First-principles data

Ti2V3Pd (R-3m)
functional: DFT-PBEsol
lowest optical phonon at the zone centre (negative if imaginary): 152.8 cm⁻¹

Pd$_2$CuAs (Fm$\bar{3}$m)
functional: HISS+SOC
density of states within about 0.2 eV of the Fermi level: 0.279 states/eV per atom
mean Fermi velocity: 9.412 10⁵ m/s

Y$_2$AlInO$_6$ (Cm), -1% biaxial strain parallel to (100)
functional: r2SCAN+rVV10
volume: 13 Å³/atom

Pt$_5$AuIn$_2$ (I4/mmm)
functional: DFT-PBEsol
remark: doubtful: the average over energy may be far from the value at the Fermi level itself, and can even change the other way
density of states within about 0.2 eV of the Fermi level: 0.550 states/eV per atom

KCa$_2$InI$_6$ (R3)
functional: DFT-PBEsol
bulk modulus: 17 GPa

rock-salt gallium(III) nitride, -1% biaxial strain parallel to (111)
functional: DFT-r2SCAN
energy relative to the unstrained cell: 3.700 meV/atom
mean in-plane stress, positive in tension: -6.447 GPa

CuHg2GaTe3S (Cm), +3.6% biaxial strain in the (001) plane
functional: DFT-PBEsol
longest distance from Te to its first shell of neighbours: 2.814 Å
strain normal to the (001) plane: -4.758 %

ordered Mo$_{0.25}$W$_{0.75}$O$_3$ (Pm), +0.8% biaxial strain parallel to (001)
functional: SCAN0
theoretical band gap: 3.3 eV

HfNb2Se5Te (Cm)
functional: DFT (LDA)
remark: doubtful: it includes the strain energy of another functional's geometry
formation energy: -0.9 eV/atom

H$_5$NBr$_2$ (Imm2)
functional: GLLB-SC
theoretical smallest direct gap: 7.934 eV

WTiSi$_2$ (P2$_1$/m)
functional: PET-OMat-S (machine-learned potential)
remark: without LO-TO splitting
highest zone-center phonon frequency: 433 cm-1

NbPtMo2S8 (P-6m2)
functional: BEEF-vdW
theoretical band gap: 0.0 eV